Computed values

Calculations on atomic O adsorbed on amorphous Si3N4 with 4.3 NH2 and 4.3 NH per nm² (coverage of 0.86 nm⁻²) with r2SCAN+rVV10 (remark: one small patch, and a learned potential made the glass; the surface is metastable, as it has a lower form; a bond of the surface opens) yield a net QTAIM charge of the adsorbate of -1.06 e, a vacuum level shift upon adsorption of 0.32 eV and an adsorbate magnetic moment, Hirshfeld spin analysis, magnitude of 0.00 Bohr magnetons. With HSE06//r2SCAN+rVV10, we obtain for Si(100)-(2×1) passivated with one H per dimer atom, in which 6.8 H/nm² have been swapped for F (periodic surface cell, 1.18 nm² in area) (remark: r2SCAN+rVV10 missed its lab check on level shifts) a HOMO level of the slab's upper half relative to vacuum of -7.08 eV and a local LUMO energy in the slab's upper half (vacuum level as zero) of -5.41 eV. With r2SCAN with HSE06 band edges, we obtain for Cu_i in zinc blende BN (under the most favourable growth conditions for the dopant, Δμ_Cu = 0 eV relative to the elemental phase) (remark: a lower state may be missing; not checked against measurements) a formation energy in the +2 charge state with the Fermi level at the valence band maximum of 10.14 eV, a formation energy in the +1 charge state with the Fermi level at the valence band maximum of 10.54 eV, a formation energy in the 0 charge state with the Fermi level at the valence band maximum of 15.22 eV and an energy of defect formation with the Fermi level at the gap centre of 13.43 eV. With scalar-relativistic MP2, we obtain for an isolated Cr⁰–Ge⁰ atom pair (lowest state found, referenced to the free atoms) (remark: not checked against measurements) an interaction energy ΔE_int at 0.6 Å of 679.3 eV, an interaction energy ΔE_int at 0.7 Å of 403.9 eV, an interaction energy ΔE_int at 0.8 Å of 251.7 eV, an interaction energy ΔE_int at 0.9 Å of 157.2 eV, an interaction energy ΔE_int at 1 Å of 98.00 eV and an interaction energy ΔE_int at 1.1 Å of 61.72 eV. With ωB97X-D3(BJ), we obtain for gaseous SnMeF3 (name: trifluoro(methyl)tin) a Sn–C interatomic distance of 2.095 Å, a Sn–F distance (center to ligand) of 1.900 Å, a C–Sn–F angle of 114 ° and a F-Sn-F bond angle of 104 °. Calculations on the gas-phase dissociative electron attachment e⁻ + ScCl3(OMe2) → ScCl2(OMe2) + Cl⁻ with B2GP-PLYP-D3(BJ)//ωB97X-D3(BJ) (remark: not checked against measurements) yield a thermochemical reaction threshold ΔE(0 K) of 1.81 eV. Calculations on a Ga atom (bonded to 4 O; to 5 O without the defect; 2.25 Å from the defect) at an O vacancy (charge +2; the missing O was bonded to 3 In and 1 Ga; nearest metals In at 2.2 Å, Ga at 2.2 Å, In at 2.4 Å, In at 2.7 Å and Zn at 3.0 Å) in amorphous In-Ga-Zn oxide (In:Ga:Zn = 4:1:1) with r2SCAN (remark: not checked against measurements; a learned potential made the glass; includes a lasting rearrangement of the glass; without the cell's charged background, about 0.2 eV higher per unit of positive charge; with the core hole its sign may differ) yield a Ga 1s XPS binding energy shift (initial-state approximation) referenced to the mean of all Ga sites in the defect-free film of 0.46 eV and an initial-state Ga 1s core-level binding energy shift relative to the same atom in the defect-free structure of 0.47 eV. Calculations on Cr_Ga in monoclinic Ga2O3 (charge +1, spin 1, on the Ga site with 6 O at a mean 2.00 Å, about Cs symmetry, nucleus: Ga with 4 O at 1.83 to 1.86 Å, 3.33 Å from the atom with the most spin, mean of 2 alike) with DD-PBE0 on HSE06 geometries (remark: the isotropic part lacks core polarization) yield a gallium-69 contact hyperfine constant of 17.2 MHz and a dipolar hyperfine coupling T(⁶⁹Ga) (A∥ = A_iso + 2T) of 1.27 MHz. Calculations on an O atom (neighbours Zn at 1.86 Å (which has 3 O), In at 2.19 Å (5 O), In at 2.28 Å (5 O), In at 2.47 Å (6 O); 3.86 Å from the defect) at an O vacancy (charge 0; the missing O was bonded to 3 In and 1 Ga; nearest metals In at 1.5 Å, In at 1.9 Å, Ga at 2.4 Å, In at 2.8 Å and Zn at 3.2 Å) in a-InGaZnO (In:Ga:Zn = 2:1:1) (1 eV broadening applied, energy calibrant: measured ZnO peak) with r2SCAN with a full core hole (remark: not checked against measurements; a learned potential made the glass; includes a lasting rearrangement of the glass) yield an oxygen K-edge photoabsorption cross section at peak 1 of 3 of 1.19 Mb, an oxygen K-edge photoabsorption cross section at peak 2 of 3 of 0.73 Mb and an O K-edge XANES peak cross-section (peak 3 of 3) of 0.39 Mb. With PBEsol ΔSCF on r2SCAN+rVV10 geometries, we obtain for a surface Al atom (bonded to 6 Ru and 2 Al, and to O of the adsorbate; level with the adsorbate-free surface's top heavy atom; one of 2 alike) beside reacted RuO4 (split into O2Ru (on Al and Ru) and 2 × O (on Al and Ru)) on clean RuAl(110) (surface coverage 1.00 nm⁻²) (remark: its lab check passed, but had no case like this; its calibration, in a metal, may not carry over; other products may be lower) an EB(Al 2p3/2) (EF = 0, calibrated to one experimental line) of 72.03 eV. Calculations on the reaction Si-O + H2O → Si-OH + H-O of one molecule with one Si-O bond in a-SiO2 after densification (reactant geometry with the molecule by one typical bond, r(Si–O) = 1.63 Å, θ(Si–O–Si) = 131°, CN(attacked Si) = 4 O, CN(leaving O) = 2 Si) with r2SCAN+rVV10 (remark: the glass is a bond-switching model; other bonds change too) yield a Si–O distance for the scissile bond (attacked to departing atom) of 1.65 Å, a distance of the molecule's oxygen atom from the attacked silicon atom of 3.14 Å, a distance between the O of the molecule and the transferred H of 0.99 Å and an O(leaving)–H(transferred) distance of 3.41 Å. Calculations on SiClOCH(CH2N(CH3)2)(CH3) adsorbed on Ni/Si-terminated NiSi(010) (axes b < a < c) with RPBE//rev-vdW-DF2 (remark: the same calculation in rev-vdW-DF2 missed its lab check; some starts fell apart, so it may be short-lived) yield a formation energy (against CH4(g), NH3(g), H2O(g), SiH4(g), HCl(g) and H2(g)) of 4.20 eV. With LDA, we obtain for TiO2 (anatase, 8 f.u.) with Ti partially replaced by 1 In and 1 Ta (energetically most favorable arrangement found, stress-free (P-42m), referred to the ideal anatase cell with a ≤ b) (remark: the same calculation in PBEsol on the r2SCAN+rVV10 structure missed its lab check; its symmetry isn't settled) an optical dielectric constant along the a axis of 6.27, a b-axis optical permittivity of 6.27 and a high-frequency dielectric constant along c of 5.68. Calculations on the surface reaction CH3NH2_ads → CH3_ads + NH2_ads at the Co/Si-terminated (100) surface of CoSi with RPBE//rev-vdW-DF2 (remark: not checked against measurements) yield a surface reaction energy ΔE, each adsorbate in its own cell of -0.29 eV. Calculations on an O atom (bonded to 3 In; 3.36 Å from the defect) at an O vacancy holding two H (charge +2; as one H on metal and a hydroxyl; the missing O was bonded to 1 In and 3 Zn; nearest metals Zn at 1.9 Å, In at 1.9 Å, Zn at 2.0 Å, Zn at 3.1 Å and Zn at 3.2 Å) in low-density amorphous InGaZnO4 (4.75 g/cm³) with r2SCAN (remark: such values missed their lab check; a learned potential made the glass) yield a C_Q(¹⁷O) of 5.62 MHz and an asymmetry parameter of the nuclear quadrupole interaction of 0.37. With r2SCAN on r2SCAN+rVV10 geometries, we obtain for WS2 (2H polytype, P63/mmc) containing 7.7×10²⁰ P atoms per cm³ on 2.08% of its S lattice sites (neutral dopants periodically arranged in the layered bulk, cell fixed to the undoped r2SCAN+rVV10 one, spin-orbit interaction omitted) (remark: the same calculation in HSE06 missed its lab check) an optical effective mass of the undoped host at the same hole concentration in the rigid-band approximation of 0.791 m_e and a bare plasma frequency ωp of the pristine host under rigid-band p-type doping to the same carrier density of 1.16 eV. Calculations on gaseous SiEtCl2 (name: dichloro(ethyl)silicon) with ωB97M-V//ωB97X-D3(BJ) yield a weight of Si-centered 3p orbitals in the vertical-ionization hole orbital of 45 %, a weight of Cl-centered 3p orbitals in the vertical-ionization hole orbital of 22 %, a weight of Si-centered 3s orbitals in the vertical-ionization hole orbital of 17 %, a weight of C-centered 2p orbitals in the vertical-ionization hole orbital of 10 %, a hole-orbital weight outside the occupied free-atom shells (vertical ionization) of 4 % and a r_rms (ionized orbital, vertical ionization) of 1.9 Å. Calculations on a Ga atom (bonded to 4 O at 1.83 to 1.87 Å) in amorphous In-Ga-Zn oxide (In:Ga:Zn = 2:1:2) (defect-free, quenched sample 3) with r2SCAN with semicore states (remark: such values missed their lab check; a learned potential made the glass; the sign means little, as η is near 1) yield a nuclear quadrupole coupling constant C_Q of ⁷¹Ga of -10.1 MHz. Calculations on dissociative electron attachment to gas-phase Ta(OH)4 forming OH⁻ and Ta(OH)3 with PBE0-D3(BJ)//ωB97X-D3(BJ) (remark: not checked against measurements) yield a thermochemical reaction threshold ΔE(0 K) of 2.88 eV. Calculations on N_Ge in diamond-cubic Ge (at the measured lattice, charge 0, spin 1/2, about C3v symmetry, nucleus: Ge with 4 Ge at 2.45 to 2.47 Å, 6.35 Å from the atom with the most spin, mean of 6 alike) with HSE06 (remark: probably depends on the cell's size; sensitive to the k-mesh; the isotropic part lacks core polarization) yield a ⁷³Ge isotropic HF parameter a of -11.2 MHz and a ⁷³Ge dipolar hyperfine constant T (A∥ = a_iso + 2T) of -0.35 MHz. With r2SCAN, we obtain for wurtzite AlN with Mg on 16.7% of the cation sites and Ta on 8.33% of the cation sites ((0001) film at +1% biaxial strain, one quasi-random Al36Mg8Ta4N48 cell) (remark: the same calculation in r2SCAN+rVV10 missed its lab check) an ordinary component of the high-frequency dielectric tensor, E ⊥ c of 4.57 and a high-frequency dielectric constant parallel to the c axis of 4.81. Calculations on the gas-phase dissociative electron attachment e⁻ + MePO3H2 → CH3P(O)OH + OH⁻ (parent molecule: methylphosphonic acid) with r2SCAN-D4//ωB97X-D3(BJ) (remark: not checked against measurements) yield a thermochemical reaction threshold ΔE(0 K) of 3.24 eV. With LDA, we obtain for Ruddlesden-Popper-type Sr5Ti4O13 (stress-free, space group Ccce, the ideal Ruddlesden-Popper cell's axes a ≤ b, single domain at 0 K and fixed strain) (remark: the same calculation in r2SCAN+rVV10 missed its lab check; functionals disagree over twofold along one direction; functionals disagree on whether it's polar; the soft mode is very sensitive to the pseudopotentials) a minimum eigenvalue of the total (electronic + ionic) dielectric tensor of 44.3, a principal static dielectric constant ε2 (ε1 ≤ ε2 ≤ ε3) of 278 and a highest principal value of the static permittivity tensor of 298. With TASK, we obtain for V2GaC in P6_3/mmc, no. 194 (remark: not checked against measurements) a total Fermi surface area, summed over both spins of 26.0 Å⁻², an average carrier speed at the Fermi level of 4.03 ×10⁵ m/s and a density of states at the Fermi level of 0.560 states/(eV atom). With transition-state theory on optB88-vdW//r2SCAN+rVV10 (no better than guessing on published processes), we obtain for the initial uptake of triethylaluminium after the inhibitor aniline (100 Pa; a layer with a one-molecule gap in each cell wherever it stays) on bare Mo(110) surface relative to amorphous SiO2 with 4.1 OH nm⁻² (precursor partial pressure 10 Pa) (remark: r2SCAN+rVV10 missed its lab check on sticking probabilities; first steps on ideal surfaces, not a film's selectivity; one patch of a glass that a learned potential made; the limits are for a further step that takes 1 s or no time; the slab has a lower form; this approach missed its lab check on selectivity; uptake on Mo(110) may be too high) a lower limit of log10 of the uptake-rate ratio Mo(110)/SiO2 at 250 °C of -2.5, a lower limit of log10 of the uptake-rate ratio Mo(110)/SiO2 at 350 °C of -5.2, an upper limit of log10(R_Mo(110)/R_SiO2) for uptake at 250 °C of 0.0 and an upper limit of log10(R_Mo(110)/R_SiO2) for uptake at 350 °C of 0.0. Calculations on an H atom (neighbours Ga at 1.69 Å (which has 3 O), Zn at 1.71 Å (3 O); nearest O at 2.73 and 2.81 Å) at an O vacancy holding one H (charge 0; as H on metal; the missing O was bonded to 2 Ga and 1 Zn; nearest metals Zn at 1.6 Å, Ga at 1.8 Å, Zn at 3.0 Å, Ga at 3.0 Å and Zn at 3.4 Å) in a-GaZnO (Ga:Zn = 1:2) with LAK on r2SCAN geometries (remark: not checked against measurements; a learned potential made the glass; this form is never the stable one in HSE06) yield an isotropic hyperfine coupling a_iso(¹H) of 1.8 MHz, an A_min(¹H) (hyperfine principal value of smallest magnitude) of 0.9 MHz, a ¹H hyperfine interaction along the principal axis of second-strongest coupling of 1.4 MHz and a principal value of A(¹H) with the largest magnitude of 3.2 MHz. Calculations on a Zn atom (bonded to 4 O; 3.55 Å from the defect) at interstitial H (charge +1; as a hydroxyl; nearest metals In at 2.6 Å, In at 2.6 Å, Zn at 2.7 Å, Zn at 2.8 Å and Zn at 3.0 Å) in a-InZnO (In:Zn = 2:1) with r2SCAN (remark: such values missed their lab check; a learned potential made the glass; includes a lasting rearrangement of the glass) yield a nuclear quadrupole coupling constant C_Q of ⁶⁷Zn of -28.5 MHz and an asymmetry parameter of the nuclear quadrupole interaction of 0.37. Calculations on gaseous SiHF2I⁻ (doublet, anion of: difluoroiodosilane) with ωB97X-D3(BJ) yield a q_Hirshfeld(Si) of 0.18 e, a q_Hirshfeld(H) of -0.12 e, a least positive Hirshfeld charge at a single F center of -0.29 e, a highest net charge on an individual fluorine atom from Hirshfeld population analysis of -0.26 e, a q_Hirshfeld(I) of -0.51 e and a Hirshfeld spin population ρ_spin(Si) of 0.58. Calculations on Sr-substituted polar orthorhombic Hf0.5Zr0.5O2 with Sr on 6.25% of cation sites and 3.12% of the O sites vacant to compensate it (zero stress, one Hf15Zr15Sr2O62 special quasirandom structure (SQS)) with HSE06 (remark: not checked against measurements) yield a BH of 193 GPa and a shear modulus G (VRH) of 96 GPa. Calculations on Al_Zr at the 180° domain wall on (010) in polar orthorhombic ZrO2 (space group Pca2_1) (defect of charge -1 at (0, 0, 0) in paraelectric parent coordinates, one per 54 Å² of wall, tetragonal pattern unreversed, polar layers unshifted) with HSE06 on r2SCAN+rVV10 geometries (remark: not checked against measurements; the wall slides freely from some places; uncorrected for its images' field, which can attract the wall) yield a defect binding energy at the domain wall, where positive values favour binding of 0.421 eV. With HSE06 ΔSCF on r2SCAN+rVV10 geometries, we obtain for an I atom (bonded to Si; accepting an H bond from O; one of 3 alike) of intact adsorbed SiI4 on OH-terminated amorphous Al2O3 (7.2 OH nm⁻²) (surface coverage 0.90 nm⁻²) (remark: its lab check passed, but had no case like this; one small patch, and a learned potential made the glass; the surface is metastable, as it has a lower form; at best metastable, as a reacted form is lower) an EB(I 3d5/2) (adsorbate-free surface E_vac = 0, calibrated to one experimental line) of 624.42 eV. With PBE0-D3(BJ), we obtain for the gas-phase reaction Hf(MeCp)(OtBu)3 → Hf(MeCp)(OH)(OtBu)2 + Me2C=CH2 (remark: not checked against measurements) a ΔH_rxn at 298 K of 80.3 kJ/mol and a reaction entropy at 298 K and 1 bar of 184 J/(mol K).